First-principles data

## quartz (SiO2) (space group #154), (P_Si–H_i) defect complex, charge +1, spin 1/2, about C1 symmetry, nucleus: O with 1 P at 1.51 Å and 1 Si at 1.65 Å, 1.51 Å from the atom with the most spin
r2SCAN on HSE06 geometries results
remark: this charge is never the stable one
e²qQ/h for ¹⁷O: -7.21 MHz
local spin population from Voronoi analysis: 0.102 electrons

## rutile TiO2, Fe_Ti, charge +1, spin 3/2, about C2v symmetry, nucleus: O with 3 Ti at 1.88 to 2.20 Å, 4.34 Å from the atom with the most spin
r2SCAN on HSE06 geometries results
remark: this charge is never the stable one; the ground state is unsure
e²qQ/h for ¹⁷O: -2.09 MHz
local spin population from Voronoi analysis: -0.004 electrons

## monoclinic ZrO2 (space group P21/c), Ge on Zr's site, charge +1, spin 1/2, about C1 symmetry, nucleus: O with 4 Zr at 2.15 to 2.29 Å, 2.53 Å from the atom with the most spin
r2SCAN on HSE06 geometries results
remark: the sign means little, as η is near 1
e²qQ/h for ¹⁷O: -0.59 MHz

## bixbyite In2O3 (space group Ia-3), Mn on In's site, charge +1, spin 3/2, on the In site with 6 O at a mean 2.18 Å, about S6 symmetry, nucleus: O with 4 In at 2.12 to 2.24 Å, 4.06 Å from the atom with the most spin, mean of 6 alike
r2SCAN on HSE06 geometries results
e²qQ/h for ¹⁷O: -1.25 MHz
local spin population from Voronoi analysis: 0.006 electrons

## sinoite (Si2N2O), Vac_N, charge -2, spin 1/2, about C1 symmetry, nucleus: O with 2 Si at 1.61 to 1.68 Å, 3.44 Å from the atom with the most spin
r2SCAN on HSE06 geometries results
e²qQ/h for ¹⁷O: -4.24 MHz
local spin population from Voronoi analysis: 0.018 electrons

## monoclinic HfO2, Ta_i, charge +2, spin 1/2, about C1 symmetry, nucleus: O with 4 Hf at 2.15 to 2.46 Å, 1 Ta at 2.39 Å and 1 O at 2.41 Å, 2.39 Å from the atom with the most spin
r2SCAN on HSE06 geometries results
e²qQ/h for ¹⁷O: -2.84 MHz
local spin population from Voronoi analysis: 0.013 electrons

## InGaZnO4 (space group #10), (Ga_Zn–N_O) defect complex, Ga and Zn ordered in rows, charge +1, spin 1/2, on the O site with 2 Ga and 2 Zn at a mean 2.03 Å, about Cs symmetry, nucleus: O with 2 Ga at 1.89 to 2.17 Å and 2 Zn at 1.96 to 1.99 Å, 2.79 Å from the atom with the most spin, mean of 2 alike
r2SCAN on HSE06 geometries results
remark: the sign means little, as η is near 1
e²qQ/h for ¹⁷O: 2.52 MHz

## zircon-type HfSiO4, Al_Si, charge +1, spin 1, about C2 symmetry, nucleus: O with 1 Si at 1.63 Å and 2 Hf at 2.11 to 2.32 Å, 2.75 Å from the atom with the most spin, mean of 2 alike
r2SCAN on HSE06 geometries results
remark: a lower, rearranged state exists
e²qQ/h for ¹⁷O: 2.76 MHz
local spin population from Voronoi analysis: 0.047 electrons

## C-type Y2O3, O_i, charge -1, spin 1/2, about C1 symmetry, nucleus: O with 4 Y at 2.26 to 2.46 Å and 1 O at 2.29 Å, part of the defect and with the most spin
r2SCAN on HSE06 geometries results
remark: this charge is never the stable one
e²qQ/h for ¹⁷O: -11.5 MHz
local spin population from Voronoi analysis: 0.615 electrons

## alpha-Al2O3 (space group R-3c), vacancy of Al, charge +1, spin 1, about C1 symmetry, nucleus: O with 4 Al at 1.86 to 1.99 Å, 2.3 Å from the atom with the most spin
r2SCAN on HSE06 geometries results
remark: the state is in doubt
e²qQ/h for ¹⁷O: 2.93 MHz
local spin population from Voronoi analysis: 0.128 electrons

## tetragonal GeO2, N_O, charge +2, spin 1/2, about C1 symmetry, nucleus: O with 1 N at 1.41 Å and 3 Ge at 1.98 to 2.18 Å, 1.41 Å from the atom with the most spin
r2SCAN on HSE06 geometries results
remark: this charge is never the stable one
e²qQ/h for ¹⁷O: -13.1 MHz
local spin population from Voronoi analysis: 0.058 electrons

## HfZrO4 (space group #7), Vac_Hf, polar orthorhombic phase, Hf and Zr in alternate (001) planes, charge -1, spin 1/2, about C1 symmetry, nucleus: O with 1 O at 1.32 Å, 1 Hf at 2.26 Å and 1 Zr at 2.42 Å, 1.32 Å from the atom with the most spin
r2SCAN on HSE06 geometries results
remark: the state is in doubt
e²qQ/h for ¹⁷O: -14.2 MHz
local spin population from Voronoi analysis: 0.332 electrons